[DFT (LDA)] NaSrTa2O6 (Cmmm): volume = 12.3 Å³/atom
[PET-OMat-S (machine-learned potential)] orthorhombic Hf3VO8 (Pmmm, No. 47): shear modulus (Hill average) = 107.6 GPa, Young's modulus (Hill average) = 283.4 GPa, Poisson's ratio (Hill average) = 0.317, longitudinal speed of sound in a polycrystal = 6.529 km/s, transverse speed of sound in a polycrystal = 3.379 km/s, elastic Debye temperature = 514.4 K
[SevenNet-l3i5 (machine-learned potential)] monoclinic K2S2O4ClF (Pm, No. 6), uniaxially strained by -2% along [100]: volume = 21.5 Å³/atom
[PET-MAD-S 1.6 (machine-learned potential)] orthorhombic Ag2GaAlS4 (Aem2, No. 39): energy of formation = -0.73 eV/atom
[SevenNet-l3i5 (machine-learned potential)] willemite-II silicon nitride: energy relative to the P63/m structure = 93.42 meV/atom
[mBJ] monoclinic GeSnO2 (P21/m, No. 11), at the lattice parameters of CdSnO2: calculated smallest direct gap = 1.462 eV
[DFT (PBE)] Pb6SSe2Te3 (C2) (remark: doubtful): hole mass (harmonic mean over directions) = 0.149 m_e
[PBE+U] rhombohedral Cr3Mn5O12 (R-3, No. 148): volume = 10.3 Å³/atom
[MACE-MPA-0 (machine-learned potential)] tetragonal Ba2SrHf3O9 (P4/mmm, No. 123): energy of formation = -3.53 eV/atom
[DFT (PBEsol)] Co3Ni3PdZn (P4mm), -1% biaxial strain in the (110) plane: volume = 11.2 Å³/atom
[rev-vdW-DF2] hexagonal WCrSe4 (P-6m2, No. 187): volume = 19.7 Å³/atom
[MS2] w-boron arsenide: shear modulus (Hill average) = 138.4 GPa, Young's modulus (Hill average) = 316.6 GPa, elastic constant C11 = 350.2 GPa, elastic constant C12 = 60.45 GPa, elastic constant C13 = 29.50 GPa; vs lab value: BAs (cubic, F-43m): Young's modulus 388 GPa (single crystal); BAs (zincblende, F-43m): shear modulus 128 GPa (single crystal, averaged)